Simulation summary

DFT-r2SCAN gives an O atom (bonded to 2 In, 1 Ga and 1 Zn; to 1 In, 1 Ga and 2 Zn without the defect; 2.00 Å from the defect) at an O vacancy holding one H (charge +1; as H on metal; the missing O was bonded to 1 In and 2 Zn; nearest metals Zn at 1.8 Å, In at 2.2 Å, Zn at 2.3 Å, In at 2.8 Å and Ga at 3.1 Å) in amorphous InGaZnO4 (cooled at 270 K/ps) (remark: not checked against measurements; a learned potential made the glass; includes a lasting rearrangement of the glass; without the cell's charged background, about 0.2 eV higher per unit of positive charge; with the core hole its sign may differ) an initial-state O 1s binding energy relative to the average for oxygen in the defect-free film of 0.54 eV and an initial-state ΔBE(O 1s) vs. the same atom without the defect of -0.03 eV.